{"compound": "AlCl3 adsorbed on TiN(111), with a full layer of O in the places of the next N", "system": "coverage 1.08 per nm², intact", "method": "vdW-DF2", "remark": "an idealized termination; a bond of the surface opens", "shortest Cl_ads–Ti_surf bond distance [Å]": 2.39}
{"compound": "SiMeCl3 adsorbed on bare anatase TiO2(101)", "system": "coverage 0.86 per nm², intact", "method": "r2SCAN+rVV10", "remark": "at best metastable, as a reacted form is lower in r2SCAN+rVV10", "shortest Cl_ads–Ti_surf bond distance [Å]": 2.96, "maximum change in Si–Cl bond length upon adsorption [Å]": 0.024, "maximum change in Si–C bond length upon adsorption [Å]": -0.011, "maximum change in C–H bond length upon adsorption [Å]": -0.001}
{"compound": "SiBr2Cl2 adsorbed on Si/Ti-terminated C54-TiSi2(131) (axes a < b < c)", "method": "rev-vdW-DF2", "remark": "some starts fell apart, so it may be short-lived", "smallest bond length between Cl of the adsorbate and Ti of the surface [Å]": 2.64, "chlorine–silicon bond length in the adsorbate [Å]": 2.12, "maximum Si-Br bond length within the adsorbate [Å]": 2.21}